Calculated properties

| Formula | Symmetry | Case | Functional | Remark | Result |
|---|---|---|---|---|---|
| Lu1 O2 | C2/m | titanium on the lutetium site, sublattice concentration 1/8 | optB88-vdW | - | total spin moment per cell 1 μ_B; largest local spin magnetic moment μ_spin 0.227 μ_B |
| ordered In0.625Al0.375Sb | Cm | neutral vacancy on the indium sublattice (site 4 of 5), 48 atoms per supercell | HSE06 | doubtful | total spin moment per cell 1 μ_B |
| 2H-MoSe2 | P63/mmc | V substituting for Mo, 25% V | PBEsol+SOC | doubtful: the moment doesn't fit the electron count, so bands are partly filled on this k-mesh | total spin moment per cell 0.748 μ_B; largest local spin magnetic moment μ_spin 0.734 μ_B; maximum on-site orbital magnetic moment (absolute value) 0.011 μ_B |
| selenium monosulfide | P2_12_12_1 | antimony on the selenium site (site 2 of 2), sublattice concentration 1/16 | vdW-DF2 | - | total spin moment per cell 0.998 μ_B; largest local spin magnetic moment μ_spin 0.256 μ_B |
| MgAl2O4 | Cmcm | V substituting for Al, 1 in 12 | r2SCAN+D3(BJ) | - | total spin moment per cell 2 μ_B; largest local spin magnetic moment μ_spin 1.571 μ_B |
| Ba1 F1 S1 | C2/m | cesium on the barium site, sublattice concentration 1/8 | r2SCAN+D3(BJ)-ATM | - | total spin moment per cell 1 μ_B; largest local spin magnetic moment μ_spin 0.108 μ_B |
| ordered Cs0.4Li0.6At | C2/m | lead on the lithium site (6-fold site), sublattice concentration 1/9 | HLE16 | - | total spin moment per cell 0.990 μ_B; largest local spin magnetic moment μ_spin 0.392 μ_B |
| Ac1 Cs1 S2 | R3m | neutral actinium-on-cesium antisite, 28 atoms per supercell | r2SCAN | doubtful: the moment doesn't fit the electron count, so bands are partly filled on this k-mesh | total spin moment per cell 1.25 μ_B; largest local spin magnetic moment μ_spin 0.283 μ_B |
| KNaTeBr6 | P312 | neutral K interstitial, 27-atom cell | r2SCAN | - | total spin moment per cell 1 μ_B; largest local spin magnetic moment μ_spin 0.147 μ_B |
| Ba2IrCuO6 | I4/m | neutral H interstitial, 30-atom cell | HSE06 | not the ground state | total spin moment per cell 11 μ_B; largest local spin magnetic moment μ_spin 1.377 μ_B |
| Nb1 O5 Ta1 | P2_1/m | nitrogen on the oxygen site (next to 3 Nb), N doping level: 10% | LDA | doubtful | total spin moment per cell 0.451 μ_B |
| Pb3 S1 Se1 Te1 | P3m1 | arsenic on the selenium site (site 2 of 2), sublattice concentration 1/6 | r2SCAN | doubtful | total spin moment per cell 0.498 μ_B; largest local spin magnetic moment μ_spin 0.122 μ_B |
| Mo2 O10 Ta1 V1 | P4mm | niobium on the molybdenum site, sublattice concentration 1/4 | HSE06 | - | total spin moment per cell 2.344 μ_B; largest local spin magnetic moment μ_spin 0.798 μ_B |
| Cd3 Hg3 Se1 Te5 | P3m1 | neutral vacancy on the cadmium sublattice (site 2 of 3), 36 atoms per supercell | AM05 | doubtful: the moment doesn't fit the electron count, so bands are partly filled on this k-mesh | total spin moment per cell 0.690 μ_B; largest local spin magnetic moment μ_spin 0.144 μ_B |
| nickel oxide | R-3m | lead on the nickel site, sublattice concentration 1/14 | SOGGA | - | total spin moment per cell 2.001 μ_B; largest local spin magnetic moment μ_spin 1.292 μ_B |
| Sr2LaNbN4 | Pmn21 | neutral N vacancy (site 1 of 3), 32-atom cell | PBEsol | - | total spin moment per cell 1 μ_B |
| Ba4SSe3 | R-3m | neutral Ba vacancy (next to 3 S and 3 Se), 32-atom cell | r2SCAN | - | total spin moment per cell 1.935 μ_B; largest local spin magnetic moment μ_spin 0.287 μ_B |
| K2NiF4-type Ca2SiO4 | I4/mmm | Er substituting for Ca, 1 in 10 | PBEsol+SOC | doubtful | total spin moment per cell 1.881 μ_B; largest local spin magnetic moment μ_spin 2.035 μ_B; maximum on-site orbital magnetic moment (absolute value) 2.943 μ_B |
| delafossite silver indium oxide | R-3m | palladium on the indium site, sublattice concentration 1/7 | PBEsol | doubtful | total spin moment per cell 0.484 μ_B; largest local spin magnetic moment μ_spin 0.264 μ_B |
| Al7 As1 P6 | Imm2 | silicon on the aluminum site (site 1 of 4), sublattice concentration 1/14 | MS-B86bl | doubtful | total spin moment per cell 0.301 μ_B; largest local spin magnetic moment μ_spin 0.010 μ_B |
| delafossite ScCuO2 | R-3m | Gd substituting for Sc, 1 in 7 | PBEsol+SOC | - | total spin moment per cell 6.954 μ_B; largest local spin magnetic moment μ_spin 6.705 μ_B; maximum on-site orbital magnetic moment (absolute value) 0.024 μ_B |
| Fe6Ga2B | P31m | neutral Ga vacancy, 27-atom cell | HSE06 | doubtful | total spin moment per cell 49.01 μ_B |
| LiInW2O8 | C2/c | P substituting for O (site 4 of 4), 1 in 32 | vdW-DF-C09 | - | total spin moment per cell 1 μ_B; largest local spin magnetic moment μ_spin 0.565 μ_B |
| K5F4Cl | R-3m | neutral Cl vacancy, 40-atom cell | r2SCAN | - | total spin moment per cell 1 μ_B; largest local spin magnetic moment μ_spin 0.017 μ_B |
| americium(III) chloride | P6_3/m | neutral vacancy on the chlorine sublattice, 24 atoms per supercell | HSE12s | - | total spin moment per cell 37 μ_B; largest local spin magnetic moment μ_spin 6.822 μ_B |
| VW2TaS8 | P3m1 | neutral S vacancy (site 2 of 8), 36-atom cell | r2SCAN+D3(BJ) | doubtful | total spin moment per cell 0.073 μ_B |
| O8 V3 Zn2 | C2/m | neutral vacancy on the oxygen sublattice (site 1 of 3), 26 atoms per supercell | r2SCAN | doubtful: the cells may be in different spin or electronic states, so their differences needn't come from the stated change | total spin moment per cell 2 μ_B; largest local spin magnetic moment μ_spin 0.905 μ_B |
| BaIn2Te4 | Cccm | Bi substituting for Te (site 1 of 2), 1 in 16 | optB86b-vdW | - | total spin moment per cell 1.001 μ_B; largest local spin magnetic moment μ_spin 0.440 μ_B |
| gamma-silicon nitride | - | rhodium on the silicon site (4-fold site), Rh doping level: 4.17% | LAK | - | total spin moment per cell 1 μ_B; largest local spin magnetic moment μ_spin 0.617 μ_B |
| γ-gallium selenide | - | rhenium on the gallium site (site 2 of 2), Re doping level: 12.5% | PBEsol+SOC | doubtful | total spin moment per cell 0.015 μ_B; largest local spin magnetic moment μ_spin 0.008 μ_B |
| MnO2 | Fd-3m | neutral F interstitial, 24-atom cell | GAM | not the ground state | total spin moment per cell 25 μ_B; largest local spin magnetic moment μ_spin 3.178 μ_B |
| C6 Cs2 N6 Os1 Zn1 | Fm-3m | rhodium on the osmium site, sublattice concentration 1/4 | r2SCAN | - | total spin moment per cell 0.999 μ_B; largest local spin magnetic moment μ_spin 0.612 μ_B |